Computed values

Ag at the Rh(111)/TaN(0001) coincidence interface with Ta-terminated WC-type TaN, areal solute density 1/1.00 nm⁻², commensurate 16:13 surface cells, θ = 13.9°, ε(TaN) = 1.5%, 1.5% by DFT-PBEsol (remark: not checked against measurements; an idealized interface, with no sites tried inside the TaN) → minimum segregation energy over all sites, relative to a substitutional site in bulk Rh (negative if bound) -0.34 eV
aluminum at the coincidence interface joining Rh(111) to a graphene bilayer, one solute atom per 0.81 nm², matched at 13:16 surface cells, rotated by 13.9°, graphene strained by -1.6% and -1.6% by rev-vdW-DF2 (remark: not checked against measurements; an idealized interface, with no sites tried inside the graphene) → minimum segregation energy over all sites, relative to a substitutional site in bulk Rh (negative if bound) -0.27 eV